DFT results

LiSi2B (P42/mnm) | DFT (r2SCAN) | D_calc: 2.31 g/cc | decomposition energy ΔEd (compound minus competing phases): 120 meV/atom | cohesive energy of the solid: 4.32 eV per atom
Tl4Mn3Cl12 (I4/mmm) | DFT (r2SCAN) | D_calc: 4.78 g/cc | decomposition energy ΔEd (compound minus competing phases): 6 meV/atom | cohesive energy of the solid: 3.13 eV per atom
Ca5La2C (P63/mmc) | DFT (PBE) | D_calc: 2.79 g/cc | decomposition energy ΔEd (compound minus competing phases): 18 meV/atom | cohesive energy of the solid: 3.26 eV per atom | D(EF): 0.99 per eV per atom
CaPd5As3 (Cmcm), spin polarization neglected | r2SCAN+rVV10 | D_calc: 8.20 g/cc | cohesive energy of the solid: 4.31 eV per atom | D(EF): 0.367 per eV per atom
K3CoO4 (I-42m) | DFT (r2SCAN) | D_calc: 2.77 g/cc | cohesive energy of the solid: 3.68 eV per atom
Mn5SiB2 (I4/mcm) | DFT (r2SCAN) | D_calc: 6.65 g/cc | cohesive energy of the solid: 4.50 eV per atom | D(EF): 0.52 per eV per atom
Sn5Sb2Te8 (P-3m1) | r2SCAN+rVV10 | D_calc: 6.42 g/cc | decomposition energy ΔEd (compound minus competing phases): 2 meV/atom | cohesive energy of the solid: 3.09 eV per atom
VMnB8 (C2/m) | DFT (r2SCAN) | D_calc: 4.27 g/cc | cohesive energy of the solid: 6.03 eV per atom | D(EF): 0.16 per eV per atom